LDA predicts that TaNb6Ag (Pm-3) (remark: doubtful: the average over energy may be far from the value at the Fermi level itself, and can even change the other way) has a density of states within about 0.2 eV of the Fermi level of 1.369 states/eV per atom.
r2SCAN predicts that Y6Sb3Te2Se (C2/m) has a density of states within about 0.4 eV of the Fermi level of 0.382 states/eV per atom.
HSE06+BSE gives HfZrN2O (I4mm) a binding energy of the lowest direct exciton of 0.337 eV, an energy of the lowest bright exciton of 2.851 eV and a refractive index at 589 nm with excitons of 2.515.
N12 predicts that CoAlSi (F-43m) has a bulk modulus of 164 GPa.
r2SCAN+D3(BJ) predicts that HfSSe (P3m1) (at 8 GPa) has a lowest optical phonon at the zone centre (negative if imaginary) of 28.35 cm⁻¹.
BLYP gives YPd2Al3 (P6/mmm) a volume of 18.7 Å³/atom.
r2SCAN predicts that SrInAlTe2Se2 (Pnc2) has a mean distance from Se to its 2 nearest neighbours of 2.523 Å.
SevenNet-l3i5 (machine-learned potential) predicts that Mg6NPAs2 (Fm-3m) (remark: without LO-TO splitting) has a highest zone-center phonon of 570 cm-1.
r2SCAN gives NaTlS (P3m1) a hole mass (harmonic mean over directions) of 0.818 m_e.
optB88-vdW predicts that ordered Sc0.5Ga0.25Al0.25N (P4/mmm) has a calculated smallest direct gap of 0.764 eV.
PET-OMat-S (machine-learned potential) gives Pd4Se (P-42_1c) ((001) in-plane biaxial strain of -3%) (remark: without LO-TO splitting) a highest zone-center phonon of 226 cm-1.
r2SCAN predicts that bcc Ta ((111) in-plane biaxial strain of -1%) has a resistivity from phonons at 300 K (in the basal plane) of 14.17 μΩ cm, a resistivity from phonons at 300 K (along c) of 14.08 μΩ cm, an electron-phonon coupling constant λ of 1.025 and an electrons' mean free path at 300 K of 3.379 nm. As measured, unstrained Ta (Im-3m) has an electron–phonon coupling constant of 0.65. As measured, unstrained Ta (bcc, Im-3m) has a resistivity of 13.1 μΩ cm (300 K) and a resistivity of 12.5 μΩ cm (293 K).